Simulation summary

Within PBEsol ΔSCF on r²SCAN+rVV10 geometries, a surface Hf atom (bonded to 3 O and 4 F, and to N of the adsorbate; 2.6 Å below the adsorbate-free surface's top heavy atom) beside intact adsorbed SiMe2(NMe2)2 on a-HfO2 (6.7 F/nm²) (areal coverage of 0.84 per square nanometer) (remark: its lab check passed, but had no case like this; one small patch, and a learned potential made the glass; the surface is metastable, as it has a lower form; less sure for a transition metal in a compound) is found to have a Hf 4f7/2 CLS relative to the substrate component of 0.76 eV.